* Zn2GeSiAs4 (C2, monoclinic): r2SCAN+rVV10 average effective mass of the heavier carrier 0.32 m0
* U2Ru3Ga (R-3m): GGA-PBEsol mean atomic volume 16.4 Å3/atom